Simulation summary

With DD-PBE0 on HSE06 geometries, we obtain for Be on Al's site next to Sc on Al's site in wurtzite AlN [P63mc] (charge 0, spin 1/2, about C1 symmetry, nucleus: N with 4 Al at 1.89 to 1.90 Å, 2.87 Å from the atom with the most spin) a ¹⁴N Fermi contact hyperfine constant of 3.81 MHz, a ¹⁴N dipolar HFCC A_dip (A∥ = A_iso + 2A_dip) of 2.57 MHz, an e²Qq/h (¹⁴N) of 0.17 MHz and a spin density integrated over the atom's Voronoi cell of 0.044 electrons.